Simulation summary

We ran DFT-PBEsol on a neutral yttrium vacancy (next to 4 Cu and 8 Si) in YCuSi (No. 47) (24 atoms/cell) and found that its average displacement of first-nearest-neighbor atoms away from the defect site is -0.018 Å and its maximum host-atom displacement Δr_max is 0.043 Å.
We ran DFT-r2SCAN on a neutral Sn vacancy in Nb2Sn (I4/mmm) (27-atom cell) and found that its average displacement of first-nearest-neighbor atoms away from the defect site is 0.063 Å and its maximum host-atom displacement Δr_max is 0.119 Å.